Relaxed structures from a DFT study of W on Si's site at the Si core of the Lomer edge dislocation in SiC (F-43m)

They can include metastable forms and reference structures, such as a clean host or a free molecule. Learned potentials proposed many of the starting structures, and made any amorphous part.

The defect in the dipole's cell (C280Si279W, net moment 2 μB), relaxed in r2SCAN:
560
Lattice="15.3561 -15.482 -1.5404 15.3562 15.482 1.5401 0 0 12.3218" pbc="T T T"
Si 15.309 -13.822 0
C 13.914 -12.653 0
C 16.964 -12.726 0
Si 15.747 -9.396 0
Si 18.827 -9.44 0.001
Si 12.738 -9.319 0
Si 9.73 -9.207 0
C 20.434 -8.355 -0.001
C 14.276 -8.263 0
C 17.313 -8.303 0.001
C 8.188 -8.194 0
C 11.271 -8.207 0
Si 6.648 -5.162 0.001
Si 9.726 -5.16 0
Si 12.732 -5.068 0
Si 15.73 -4.987 0
Si 18.82 -4.948 0
Si 21.966 -4.879 0
Si 25.12 -4.879 0
C 8.186 -4.176 0.001
C 5.173 -4.063 0.002
C 11.193 -4.054 -0.001
C 14.163 -3.904 0
C 17.215 -3.86 0
C 20.339 -3.791 0
C 26.746 -3.791 0
C 23.543 -3.692 0
Si 7.013 -1.056 0.001
Si 9.33 -1.024 -0.004
Si 4.144 -0.701 0.012
Si 12.198 -0.672 0
Si 1.111 -0.59 0.001
Si 15.251 -0.582 0
Si 18.356 -0.515 0
Si 28.727 -0.517 0
Si 21.55 -0.364 0
Si 25.535 -0.365 0
C 5.82 0.32 0.069
C 15.064 -14.908 1.54
Si 14.073 -11.564 1.54
Si 17.121 -11.632 1.54
C 18.757 -10.559 1.541
C 15.663 -10.489 1.54
C 12.677 -10.374 1.54
Si 8.188 -7.183 1.541
Si 11.273 -7.186 1.54
Si 14.286 -7.194 1.54
Si 17.324 -7.191 1.541
Si 20.436 -7.205 1.54
Si 23.544 -7.207 1.541
C 6.641 -6.176 1.541
C 9.735 -6.175 1.54
C 12.776 -6.115 1.54
C 15.786 -6.08 1.54
C 18.867 -6.075 1.54
C 21.988 -6.035 1.54
Si 8.19 -3.176 1.542
Si 5.244 -3.023 1.543
Si 11.121 -3.01 1.538
Si 14.04 -2.819 1.54
Si 17.096 -2.758 1.54
Si 20.256 -2.666 1.54
Si 26.829 -2.667 1.541
Si 23.542 -2.537 1.54
C 6.77 -2.06 1.55
C 9.598 -2.04 1.536
C 12.445 -1.755 1.54
C 15.465 -1.669 1.54
C 18.559 -1.611 1.54
C 28.524 -1.613 1.541
C 21.771 -1.48 1.54
C 25.314 -1.48 1.54
Si 10.146 1.44 1.539
Si 3.036 1.59 1.54
Si 13.332 1.599 1.54
Si 16.42 1.662 1.54
Si 19.44 1.758 1.54
Si 27.647 1.758 1.54
Si 22.256 2.085 1.54
Si 24.833 2.085 1.54
C 8.205 2.414 1.535
C 4.765 2.655 1.547
C 11.602 2.659 1.54
C 14.767 2.758 1.54
C 17.818 2.83 1.54
C 20.702 3.048 1.54
C 26.386 3.048 1.54
C 23.544 3.322 1.54
Si 6.627 5.942 1.539
Si 9.766 5.958 1.546
Si 12.909 6.044 1.542
Si 15.987 6.086 1.541
Si 18.995 6.163 1.54
Si 22.003 6.275 1.54
C 8.191 7.112 1.541
C 11.307 7.138 1.544
C 14.421 7.18 1.542
C 17.456 7.217 1.541
C 20.462 7.275 1.541
Si 18.992 10.406 1.542
Si 12.909 10.534 1.541
Si 15.995 10.49 1.541
C 14.513 11.62 1.541
C 17.56 11.569 1.542
C 3.913 -1.776 1.55
Si 6.198 1.426 1.558
Si 15.312 -13.822 3.081
C 13.915 -12.653 3.081
C 16.967 -12.726 3.081
Si 15.746 -9.396 3.081
Si 18.826 -9.441 3.081
Si 12.738 -9.319 3.081
Si 9.73 -9.207 3.081
C 20.432 -8.354 3.081
C 14.276 -8.263 3.081
C 17.312 -8.303 3.081
C 8.188 -8.195 3.081
C 11.271 -8.207 3.08
Si 6.65 -5.163 3.081
Si 9.727 -5.162 3.081
Si 12.733 -5.068 3.08
Si 15.73 -4.987 3.081
Si 18.821 -4.948 3.081
Si 21.966 -4.879 3.081
Si 25.12 -4.878 3.081
C 8.189 -4.178 3.082
C 5.176 -4.064 3.083
C 11.195 -4.054 3.079
C 14.163 -3.904 3.08
C 17.215 -3.86 3.081
C 20.339 -3.79 3.081
C 26.747 -3.79 3.081
C 23.543 -3.692 3.081
Si 7.035 -1.041 3.083
Si 9.335 -1.034 3.08
Si 4.168 -0.686 3.083
Si 12.198 -0.675 3.081
Si 1.12 -0.587 3.081
Si 15.251 -0.582 3.081
Si 18.355 -0.515 3.081
Si 28.73 -0.517 3.08
Si 21.55 -0.364 3.081
Si 25.536 -0.364 3.081
C 5.89 0.371 3.095
C 10.479 0.38 3.08
C 2.794 0.51 3.081
C 13.578 0.516 3.081
C 16.665 0.576 3.081
C 19.762 0.673 3.081
C 27.325 0.673 3.081
C 22.726 1.068 3.081
C 24.363 1.069 3.081
Si 8.19 3.579 3.08
Si 4.903 3.763 3.083
Si 11.471 3.764 3.081
Si 14.61 3.851 3.081
Si 17.659 3.918 3.081
Si 20.61 4.099 3.081
Si 26.479 4.1 3.08
Si 23.544 4.287 3.081
C 6.596 4.781 3.08
C 9.782 4.787 3.081
C 12.974 4.923 3.081
C 16.069 4.993 3.081
C 19.055 5.108 3.081
C 22.014 5.269 3.081
C 25.074 5.269 3.08
Si 11.299 8.283 3.083
Si 14.406 8.29 3.082
Si 17.443 8.284 3.081
Si 20.459 8.295 3.081
C 9.743 9.448 3.081
C 12.865 9.409 3.082
C 15.942 9.398 3.082
C 18.952 9.361 3.082
Si 17.68 12.65 3.085
Si 14.63 12.721 3.082
C 16.259 13.806 3.082
C 15.064 -14.908 4.621
Si 14.073 -11.564 4.621
Si 17.121 -11.632 4.621
C 18.757 -10.559 4.62
C 15.663 -10.489 4.621
C 12.677 -10.374 4.621
Si 8.189 -7.183 4.621
Si 11.273 -7.186 4.621
Si 14.286 -7.194 4.621
Si 17.324 -7.191 4.621
Si 20.436 -7.205 4.621
Si 23.544 -7.207 4.62
C 6.642 -6.177 4.621
C 9.736 -6.176 4.621
C 12.777 -6.115 4.621
C 15.787 -6.08 4.621
C 18.867 -6.075 4.621
C 21.988 -6.035 4.621
Si 8.188 -3.175 4.621
Si 5.248 -3.021 4.621
Si 11.123 -3.013 4.621
Si 14.04 -2.82 4.621
Si 17.096 -2.758 4.621
Si 20.256 -2.666 4.621
Si 26.83 -2.667 4.621
Si 23.543 -2.537 4.621
C 6.769 -2.052 4.621
C 9.602 -2.045 4.621
C 3.925 -1.766 4.621
C 12.445 -1.756 4.621
C 15.465 -1.669 4.621
C 18.559 -1.611 4.621
C 28.526 -1.613 4.621
C 21.771 -1.48 4.621
C 25.315 -1.48 4.621
Si 6.231 1.436 4.621
Si 10.143 1.438 4.621
Si 3.044 1.595 4.621
Si 13.329 1.599 4.621
Si 16.419 1.662 4.621
Si 19.439 1.758 4.621
Si 27.648 1.758 4.621
Si 22.256 2.085 4.621
Si 24.833 2.085 4.621
C 8.189 2.41 4.621
C 4.777 2.655 4.621
C 11.597 2.657 4.621
C 14.764 2.758 4.621
C 17.816 2.83 4.621
C 20.702 3.048 4.621
C 26.387 3.048 4.621
C 23.544 3.322 4.621
Si 6.622 5.945 4.621
Si 9.755 5.948 4.621
Si 12.905 6.041 4.621
Si 15.984 6.084 4.621
Si 18.995 6.162 4.621
Si 22.003 6.274 4.621
C 8.188 7.111 4.621
C 11.301 7.132 4.621
C 14.418 7.177 4.621
C 17.455 7.216 4.621
C 20.462 7.274 4.621
Si 18.994 10.406 4.622
Si 12.91 10.535 4.621
Si 15.996 10.489 4.622
C 14.514 11.62 4.622
C 17.561 11.568 4.624
C 5.89 0.371 6.147
Si 15.309 -13.822 6.162
C 13.914 -12.653 6.161
C 16.964 -12.726 6.161
Si 15.747 -9.396 6.161
Si 18.827 -9.44 6.16
Si 12.738 -9.319 6.161
Si 9.73 -9.207 6.161
C 20.434 -8.355 6.162
C 14.276 -8.263 6.161
C 17.313 -8.302 6.16
C 8.189 -8.195 6.161
C 11.271 -8.207 6.161
Si 6.65 -5.163 6.161
Si 9.727 -5.162 6.161
Si 12.733 -5.068 6.162
Si 15.731 -4.987 6.161
Si 18.821 -4.949 6.161
Si 21.966 -4.88 6.161
Si 25.121 -4.879 6.161
C 8.19 -4.178 6.16
C 5.176 -4.064 6.159
C 11.195 -4.054 6.162
C 14.164 -3.904 6.161
C 17.215 -3.86 6.161
C 20.339 -3.791 6.161
C 26.747 -3.791 6.161
C 23.543 -3.692 6.161
Si 7.035 -1.041 6.158
Si 9.335 -1.034 6.161
Si 4.168 -0.686 6.159
Si 12.198 -0.675 6.161
Si 1.12 -0.587 6.161
Si 15.251 -0.582 6.161
Si 18.355 -0.515 6.161
Si 28.73 -0.517 6.161
Si 21.55 -0.364 6.161
Si 25.536 -0.364 6.161
C 10.479 0.38 6.162
C 2.794 0.51 6.161
C 13.578 0.516 6.161
C 16.665 0.576 6.161
C 19.762 0.673 6.161
C 27.325 0.673 6.161
C 22.726 1.068 6.161
C 24.363 1.069 6.161
Si 8.19 3.579 6.162
Si 4.903 3.763 6.159
Si 11.471 3.764 6.161
Si 14.61 3.851 6.161
Si 17.659 3.918 6.161
Si 20.61 4.1 6.161
Si 26.479 4.1 6.161
Si 23.545 4.287 6.161
C 6.596 4.781 6.162
C 9.782 4.787 6.161
C 12.974 4.923 6.161
C 16.069 4.993 6.161
C 19.055 5.107 6.161
C 22.015 5.269 6.161
C 25.075 5.27 6.161
Si 11.299 8.283 6.159
Si 14.406 8.289 6.16
Si 17.444 8.284 6.161
Si 20.46 8.294 6.161
C 9.743 9.448 6.161
C 12.865 9.409 6.16
C 15.942 9.396 6.161
C 18.953 9.36 6.161
Si 14.632 12.722 6.161
Si 17.685 12.654 6.161
C 16.264 13.808 6.161
C 15.057 -14.909 7.701
Si 14.073 -11.564 7.702
Si 17.121 -11.634 7.702
C 18.759 -10.557 7.699
C 15.664 -10.489 7.701
C 12.677 -10.374 7.701
Si 8.188 -7.183 7.701
Si 11.273 -7.186 7.702
Si 14.286 -7.194 7.702
Si 17.325 -7.192 7.701
Si 20.436 -7.205 7.702
Si 23.546 -7.207 7.701
C 6.641 -6.176 7.701
C 9.735 -6.175 7.702
C 12.777 -6.115 7.702
C 15.787 -6.081 7.701
C 18.868 -6.076 7.701
C 21.989 -6.036 7.701
Si 8.19 -3.177 7.7
Si 5.244 -3.023 7.699
Si 11.121 -3.01 7.703
Si 14.04 -2.819 7.701
Si 17.096 -2.758 7.701
Si 20.256 -2.666 7.701
Si 26.829 -2.667 7.701
Si 23.543 -2.537 7.701
C 6.77 -2.06 7.692
C 9.598 -2.04 7.706
C 3.913 -1.776 7.692
C 12.445 -1.755 7.702
C 15.465 -1.669 7.701
C 18.559 -1.611 7.701
C 28.524 -1.613 7.701
C 21.771 -1.48 7.701
C 25.314 -1.48 7.701
Si 6.199 1.427 7.683
Si 10.146 1.439 7.703
Si 3.036 1.59 7.703
Si 13.332 1.599 7.702
Si 16.42 1.662 7.701
Si 19.44 1.758 7.701
Si 27.647 1.758 7.701
Si 22.256 2.085 7.701
Si 24.833 2.085 7.701
C 8.205 2.414 7.707
C 4.765 2.655 7.695
C 11.602 2.659 7.702
C 14.767 2.758 7.701
C 17.818 2.83 7.701
C 20.702 3.048 7.701
C 26.386 3.048 7.701
C 23.544 3.322 7.701
Si 6.627 5.942 7.703
Si 9.765 5.958 7.696
Si 12.909 6.044 7.699
Si 15.987 6.085 7.701
Si 18.996 6.162 7.701
Si 22.004 6.274 7.701
C 8.191 7.112 7.701
C 11.307 7.137 7.697
C 14.421 7.179 7.7
C 17.456 7.217 7.701
C 20.462 7.274 7.701
Si 18.994 10.406 7.7
Si 12.91 10.534 7.7
Si 15.996 10.489 7.7
C 14.514 11.62 7.701
C 17.561 11.568 7.699
Si 15.306 -13.823 9.242
C 13.912 -12.653 9.242
C 16.958 -12.73 9.242
Si 15.747 -9.396 9.242
Si 18.829 -9.442 9.241
Si 12.738 -9.319 9.242
Si 9.73 -9.207 9.242
C 20.435 -8.356 9.241
C 14.276 -8.263 9.242
C 17.314 -8.304 9.242
C 8.188 -8.194 9.242
C 11.271 -8.207 9.242
Si 6.648 -5.162 9.241
Si 9.726 -5.16 9.242
Si 12.733 -5.068 9.242
Si 15.73 -4.987 9.242
Si 18.821 -4.949 9.241
Si 21.966 -4.88 9.241
Si 25.121 -4.879 9.241
C 8.186 -4.176 9.241
C 5.173 -4.063 9.24
C 11.193 -4.054 9.243
C 14.163 -3.904 9.242
C 17.215 -3.86 9.242
C 20.339 -3.791 9.241
C 26.746 -3.791 9.241
C 23.543 -3.692 9.241
Si 7.013 -1.057 9.241
Si 9.33 -1.025 9.246
Si 4.143 -0.702 9.23
Si 12.198 -0.672 9.242
Si 1.111 -0.59 9.241
Si 15.251 -0.582 9.241
Si 18.356 -0.515 9.241
Si 28.727 -0.517 9.241
Si 21.55 -0.364 9.241
Si 25.535 -0.365 9.241
C 5.821 0.32 9.173
C 10.482 0.385 9.245
C 2.777 0.503 9.24
C 13.581 0.517 9.242
C 16.667 0.576 9.242
C 19.763 0.672 9.242
C 27.323 0.672 9.241
C 22.726 1.068 9.241
C 24.362 1.069 9.241
Si 8.247 3.602 9.237
Si 4.903 3.754 9.237
Si 11.49 3.769 9.24
Si 14.617 3.852 9.242
Si 17.662 3.918 9.242
Si 20.611 4.1 9.242
Si 26.479 4.1 9.242
Si 23.545 4.287 9.242
C 6.609 4.774 9.246
C 9.809 4.809 9.232
C 12.985 4.928 9.24
C 16.073 4.994 9.241
C 19.057 5.108 9.242
C 22.015 5.269 9.242
C 25.075 5.27 9.242
Si 11.3 8.283 9.24
Si 14.408 8.29 9.241
Si 17.444 8.284 9.241
Si 20.46 8.295 9.241
C 9.744 9.448 9.241
C 12.866 9.409 9.241
C 15.943 9.398 9.241
C 18.953 9.361 9.241
Si 17.68 12.65 9.237
Si 14.63 12.721 9.241
C 16.259 13.806 9.24
C 15.057 -14.909 10.782
Si 14.073 -11.564 10.782
Si 17.121 -11.634 10.781
C 18.759 -10.557 10.785
C 15.664 -10.489 10.782
C 12.677 -10.374 10.782
Si 8.188 -7.182 10.782
Si 11.272 -7.186 10.782
Si 14.286 -7.194 10.782
Si 17.325 -7.192 10.782
Si 20.436 -7.205 10.781
Si 23.546 -7.207 10.782
C 6.641 -6.176 10.782
C 9.734 -6.175 10.782
C 12.776 -6.116 10.782
C 15.787 -6.081 10.782
C 18.868 -6.076 10.782
C 21.989 -6.036 10.782
Si 8.184 -3.176 10.782
Si 5.237 -3.026 10.782
Si 11.118 -3.009 10.782
Si 14.038 -2.819 10.782
Si 17.096 -2.758 10.782
Si 20.256 -2.666 10.782
Si 26.828 -2.667 10.782
Si 23.542 -2.537 10.782
C 6.757 -2.062 10.782
C 9.593 -2.04 10.782
C 3.912 -1.771 10.782
C 12.442 -1.755 10.782
C 15.464 -1.669 10.782
C 18.559 -1.611 10.782
C 28.523 -1.614 10.782
C 21.771 -1.48 10.782
C 25.313 -1.48 10.782
W 6.438 1.465 10.781
Si 10.187 1.472 10.782
Si 3.029 1.581 10.782
Si 13.344 1.604 10.782
Si 16.425 1.663 10.782
Si 19.442 1.758 10.782
Si 27.646 1.758 10.782
Si 22.256 2.085 10.782
Si 24.833 2.085 10.782
C 8.39 2.465 10.782
C 4.732 2.658 10.782
C 11.643 2.665 10.782
C 14.779 2.759 10.782
C 17.822 2.83 10.782
C 20.704 3.048 10.782
C 26.386 3.049 10.782
C 23.544 3.322 10.782
Si 6.628 5.942 10.782
Si 9.768 5.959 10.782
Si 12.912 6.044 10.782
Si 15.988 6.086 10.782
Si 18.996 6.163 10.782
Si 22.004 6.275 10.782
C 8.193 7.111 10.782
C 11.309 7.137 10.782
C 14.423 7.18 10.782
C 17.457 7.218 10.782
C 20.463 7.275 10.782
Si 18.992 10.406 10.781
Si 12.91 10.534 10.782
Si 15.996 10.49 10.781
C 14.513 11.62 10.781
C 17.56 11.569 10.78
C 10.482 0.385 12.319
C 2.777 0.503 12.324
C 13.581 0.517 12.322
C 16.667 0.576 12.322
C 19.762 0.672 12.322
C 27.322 0.672 12.322
C 22.726 1.068 12.322
C 24.362 1.069 12.322
Si 8.247 3.602 12.327
Si 4.902 3.754 12.327
Si 11.49 3.769 12.323
Si 14.618 3.852 12.322
Si 17.662 3.918 12.322
Si 20.611 4.1 12.322
Si 26.479 4.1 12.322
Si 23.545 4.287 12.322
C 6.609 4.774 12.318
C 9.809 4.809 12.332
C 12.985 4.929 12.324
C 16.073 4.994 12.322
C 19.057 5.108 12.322
C 22.015 5.27 12.322
C 25.075 5.27 12.322
Si 11.3 8.283 12.324
Si 14.407 8.29 12.323
Si 17.444 8.285 12.322
Si 20.459 8.295 12.322
C 9.744 9.448 12.322
C 12.866 9.409 12.323
C 15.943 9.398 12.322
C 18.953 9.362 12.322
Si 14.629 12.72 12.322
Si 17.678 12.651 12.322
C 16.256 13.806 12.322
